First-principles data

| formula | case | theory | remark | segregation energy relative to the equivalent site in bulk TiSi2 (negative if bound), most stable site [eV] |
|---|---|---|---|---|
| interstitially H-doped (011) twin boundary of C54-TiSi2 | solute coverage 0.88 nm⁻², axes a < b < c | r2SCAN meta-GGA | not checked against measurements | -0.45 |